Simulation summary

Q: What does PET-MAD scaled to r²SCAN, in a cluster expansion on structures that the potential relaxed and DFT didn't give for Na2Sr2Hg in I4/mmm (pair: Na Sr)?
A: The order–disorder transition temperature from an MLIP-based cluster expansion scaled to DFT is 2350 K, the degree of antisite disorder at T = 1000 K from an ML-potential cluster expansion rescaled to DFT is 2.4 % and the ordering energy from an MLIP-based cluster expansion, scaled to DFT is 109 meV per atom.

Q: What does PET-MAD scaled to r²SCAN+rVV10, in a cluster expansion on structures that the potential relaxed and DFT didn't give for ThBeSi in P-6m2 (pair: Be Si)?
A: The order–disorder transition temperature from an MLIP-based cluster expansion scaled to DFT is 2342 K, the onset temperature of the fully disordered phase (DFT-scaled ML-potential cluster expansion) is 2475 K, the degree of antisite disorder at T = 1000 K from an ML-potential cluster expansion rescaled to DFT is 0.0 % and the ordering energy from an MLIP-based cluster expansion, scaled to DFT is 142 meV per atom.

Q: What does PET-MAD scaled to r²SCAN, in a cluster expansion on structures that the potential relaxed and DFT didn't give for SrPd3Zn2 in P6/mmm (pair: Pd Zn)?
A: The order–disorder transition temperature from an MLIP-based cluster expansion scaled to DFT is 3170 K, the degree of antisite disorder at T = 1000 K from an ML-potential cluster expansion rescaled to DFT is 0.1 % and the ordering energy from an MLIP-based cluster expansion, scaled to DFT is 152 meV per atom.

Q: What does PET-MAD scaled to r²SCAN, in a cluster expansion on structures that the potential relaxed and DFT didn't give for Li3IrPd2 in P-6m2 (pair: Ir Pd)?
A: The order–disorder transition temperature from an MLIP-based cluster expansion scaled to DFT is 538 K, the onset temperature of the fully disordered phase (DFT-scaled ML-potential cluster expansion) is 591 K, the degree of antisite disorder at T = 1000 K from an ML-potential cluster expansion rescaled to DFT is 66.7 % and the ordering energy from an MLIP-based cluster expansion, scaled to DFT is 23 meV per atom.

Q: What does PET-MAD scaled to r²SCAN+rVV10, in a cluster expansion on structures that the potential relaxed and DFT didn't give for Ac2SnTe4Se3 in Ama2 (pair: Se Te)?
A: The order–disorder transition temperature from an MLIP-based cluster expansion scaled to DFT is 3050 K, the degree of antisite disorder at T = 1000 K from an ML-potential cluster expansion rescaled to DFT is 7.3 % and the ordering energy from an MLIP-based cluster expansion, scaled to DFT is 144 meV per atom.